Formula  System  Method  Remark  Transition-state Cl–Si bond length for the bond being broken [Å]  ν_imag of the transition state (magnitude, slab frozen) [cm-1]  net Bader charge of the adsorbate at the transition state [e]  ZPE difference between transition state and initial state [eV]
the reaction Si2Cl6* → SiCl2SiCl3* + Cl* on Si-terminated CoSi2(111) precovered with 5.4 Co per nm²  1.12 nm² cell  rev-vdW-DF2  the saddle is mainly another motion than the bond's breaking  2.08  48  -0.21  -0.01